According to HSE06 ΔSCF on r²SCAN+rVV10 geometries, an O atom (in C2F3O2; bonded to C, and to Ti of the surface) of the adsorbed product of the step OH* + CF3COOH → O2CCF3* + H2O on hydroxylated (001) face of anatase-phase TiO2 bearing 4.7 terminal OH groups per square nanometer (adsorbate coverage of 0.78 per nm²) (remark: not checked against measurements; the real surface's full reconstruction is left out; the product may have lower forms) has a core-level O 1s binding-energy shift (relative to O bonded to C in gaseous CF3COOH) of -1.72 eV.

At the scalar-relativistic r²SCAN level, an isolated pair of neutral Fe and Ga atoms (lowest electronic state found, the interaction energy over the bare nuclei's repulsion) (remark: not checked against measurements) shows a screening function (0.6 Å apart) of 0.0350, a screening function (0.7 Å apart) of 0.0241, a screening function (0.8 Å apart) of 0.0169, a screening function (0.9 Å apart) of 0.0116, a screening function (1 Å apart) of 0.00795 and a screening function (1.1 Å apart) of 0.00545.